First-principles data

Task: estimate the DFT-PBEsol result for IrSiP (Pmn2_1) (+0.75% biaxial strain in the (010) plane).
Answer: atomic volume 15.1 Å³/atom

Q: What does rMS-RPBEl give for Ti5In3 (Cmmm)?
A: The E_f is -0.17 eV per atom.

Q: What does PET-OMat-S (machine-learned potential) give for Cs2UI6 (P-3m1)?
A: The single-crystal elastic constant C11 is 13.22 GPa, the single-crystal elastic constant C12 is 4.42 GPa, the single-crystal elastic constant C13 is 1.05 GPa, the single-crystal elastic constant C33 is 5.52 GPa and the single-crystal elastic constant C44 is -0.12 GPa.

Task: estimate the DFT-r2SCAN result for Mn4Pd5 (I4/mmm) (remark: not the ground state).
Answer: atomic volume 15.0 Å³/atom

Task: estimate the rev-vdW-DF2 result for SnSbTe3 (R-3) (on the lattice of SnBiTe3).
Answer: average distance from each atom to its closest neighbor 2.870 Å and mean bond length between the Sb site and its 6 nearest neighbours 3.155 Å

Q: What does DFT-PBEsol give for TiSi3O8 (Cmmm)?
A: The D_calc is 4.243 g cm⁻³, the average distance from each atom to its closest neighbor is 1.794 Å, the unit-cell edge length a is 6.026 Å, the lattice constant b is 6.122 Å, the unit-cell parameter c is 5.519 Å and the mean bond length between the Ti site and its 6 nearest neighbours is 1.920 Å.

Q: What does DD-PBE0 give for Ba3ZnTaNbO9 (P3m1) (on the lattice of Sr3ZnTaNbO9)?
A: The calculated minimum direct band gap is 5.203 eV.

Q: What does M08-SO give for C14H24N2NiO15P4 (C2/c)?
A: The net spin moment is 0.03 Bohr magnetons per atom.

Q: What does rev-vdW-DF2 give for BaAs2Cl8 (C2/m)?
A: The atomic volume is 27.6 Å³/atom.

Task: estimate the MACE-MPA-0 (machine-learned potential) result for LiSe (P6_3/mmc).
Answer: atomic volume 19.8 Å³/atom

Task: estimate the PBEsol+DMFT result for Gd6CoTe2 (P-62m) (-1% uniaxial strain along [0001]).
Answer: largest screened d-shell local moment in the paramagnetic phase 0.152 μB, max. d-shell μ_inst 1.456 μB and quasiparticle mass enhancement factor m*/mb 1.056

Q: What does DFT-HSE06 give for Zr2IrCo (R-3m)?
A: The density of states within about 0.4 eV of the Fermi energy is 0.335 states/eV per atom and the maximum site-projected spin moment is 1.850 μB.